Simulation summary

1. SrCs2ClI3 (Immm, No. 71): r2SCAN meta-GGA (remark: doubtful) hole mass (harmonic mean over directions) 1.882 m_e
2. C12H4F4Cl2Se2 (P-1, No. 2), ε_[010] = -1%, uniaxial: rVV10 (remark: doubtful) hole mass (harmonic mean over directions) 1.090 m_e
3. CsPH (P1, No. 1): SCAN hole mass (harmonic mean over directions) 2.679 m_e
4. Li2CdSTe (P3m1), +3% biaxial strain in the (0001) plane: WC hole mass (harmonic mean over directions) 0.504 m_e, energy relative to the unstrained cell 8.235 meV/atom, mean in-plane stress, positive in tension 2.013 GPa
5. Nb2Pb4O9 (P63/m, No. 176): DFT-LDA hole mass (harmonic mean over directions) 1.300 m_e
6. Al2SiO5 (Pnnm), +3.6% shear strain between [100] and [001]: GGA-PBEsol hole mass (harmonic mean over directions) 3.110 m_e, energy relative to the unstrained cell 3.385 meV/atom, shear stress 2.793 GPa
7. Sn2SeO5 (P-421c, No. 114): GGA-PBEsol hole mass (harmonic mean over directions) 1.815 m_e, shear modulus (Hill average) 11.77 GPa, Young's modulus (Hill average) 28.34 GPa, elastic constant C11 20.66 GPa, elastic constant C12 5.33 GPa
8. Hg2Mg2S3Se (R3m, No. 160): GGA-PBEsol hole mass (harmonic mean over directions) 0.179 m_e, shear modulus (Hill average) 16.12 GPa, Young's modulus (Hill average) 44.14 GPa, elastic constant C11 84.71 GPa, elastic constant C12 46.48 GPa